DFT results

Q: What does DFT (PBEsol) give for the (001) facet of monoclinic Fe$_2$AgS$_3$ [P2$_1$/c, No. 14] (10.6 Å film) (remark: doubtful)?
A: The mean distance to the nearest neighbour is 2.186 Å, the distance between the film's outermost nuclei is 9.402 Å and the shortest distance between two atoms is 2.098 Å.

Task: estimate the DFT (PBEsol) result for a (10-10)-oriented film of Mg$_2$Co$_3$Ga (about 8 Å thick (on the ordered crystal's own axes), with Ru for the outermost Co).
Answer: mean distance to the nearest neighbour 2.470 Å, height between the outermost atoms 7.232 Å and distance from a replaced site to the nearest atom of the rest of the film 2.414 Å

Q: What does DFT (PBEsol) give for a (001)-oriented film of Fe$_5$Ni$_6$Ge (about 10 Å thick (on the ordered crystal's own axes), with Co for the outermost Fe)?
A: The mean distance to the nearest neighbour is 2.416 Å, the height between the outermost atoms is 8.631 Å and the distance from a replaced site to the nearest atom of the rest of the film is 2.379 Å.